- Ti (space group P63/mmc), Ti-site Mn at the energy barrier top for 1/3[-12-10] shear on (10-10): r2SCAN (remark: this method probably overstates the magnetism) nearest-neighbour distance of Mn at the site closest to the fault plane 2.653 angstrom, shortest bond length of Mn in the bulk-like region away from the fault 2.838 angstrom
- Ge (space group Fd-3m), Mn on Ge's site at the perfect screw dislocation, Burgers vector 1/2⟨110⟩, line along ⟨110⟩, core structure: glide set, reconstructed with a double period, one defect per 16.1 Å of line: r2SCAN nearest-neighbor distance of Mn at the dislocation core, charge state -1 2.47 angstrom, Löwdin atomic charge of Mn at the dislocation core (defect charge state -1) 0.98 e, Hirshfeld magnetic moment of Mn at the dislocation core in charge state -1 3.97 Bohr magnetons, distance of the lowest-energy site from the dislocation core centre, charge state -1 2.9 angstrom, excess Voronoi cell volume in the defect-free core at its preferred segregation site (charge state -1) 5.4 %